tetragonal Rb4GeSe4 in P42/nmc, tetragonal was studied in r2SCAN+rVV10, where its electron effective mass in the ab plane equals 0.42 m_e and its electron mass parallel to the c-axis equals 0.59 m_e.
monoclinic CrS2IO8 in C2/m, monoclinic was studied in r2SCAN+U, where its [101]-direction electron mass equals 0.48 m_e and its electron effective mass along [010] equals 1.4 m_e.
hexagonal Nd2OSeF2 in P63/m, hexagonal was studied in r²SCAN, where its electron effective mass in the ab plane equals 2.3 m_e and its electron mass parallel to the c-axis equals 0.59 m_e.
trigonal KCa7Si3O12F3 in P31c, trigonal was studied in r²SCAN, where its electron effective mass in the ab plane equals 0.66 m_e and its electron mass parallel to the c-axis equals 0.53 m_e.